* elementary step CH3CH(CH3)OH* → CH3CH(CH3)O* + H* on Ru(0001) precovered with 1.9 cyclopentadienyl groups per nm², supercell area of 1.59 nm²: r2SCAN+rVV10//rev-vdW-DF2 (remark: the same calculation in rev-vdW-DF2 missed its lab check on clean surfaces' barriers; the clean surface's cell may differ in width) coverage-induced shift of the transition-state energy from its clean-surface value, both relative to the gas phase 0.10 eV
* MgZn7Se8 in F-43m, As on Se's site, an ordered alloy, on the 16e site with 4 Zn neighbours at a mean 2.47 Å: r2SCAN with HSE06 band edges (remark: the host's gap may be too narrow; this method missed its lab check) (0/+) thermodynamic transition level above the valence band edge 0.13 eV, (0/+) thermodynamic transition level below the conduction band edge 2.37 eV, (-/0) thermodynamic transition level above the valence band edge 0.75 eV, (-/0) thermodynamic transition level below the conduction band edge 1.75 eV
* amorphous In-Zn-O with In:Zn = 1:2, mean spectrum of 8 random O atoms, pristine structure from quench run 2, 1 eV line broadening, absolute energy scale set by the measured peak of ZnO: r2SCAN with half a core hole (remark: not checked against measurements; a learned potential made the glass) O K-edge absorption cross section at the 1st of 2 peaks 0.95 Mb, σ_peak (O K-edge, 2nd of 2 peaks) 0.94 Mb
* F⁻-assisted H2O2 oxidation of the Si–H bond in Si(SiH3)F2-H in water (Si cluster model), multi-step oxidation pathway, 3 extra explicit waters, 1 mol L⁻¹ pre-associated etchant: ωB97M-V/SMD//B3LYP-D4 (remark: this method missed its lab check) Gibbs energy of activation at 25 °C taken as the largest increase from the reactants or any preceding minimum on or off the reaction path 84.1 kJ/mol, log10(k_Eyring/s⁻¹) per bond at 25 °C with 1 mol/L pre-associated etchant -1.9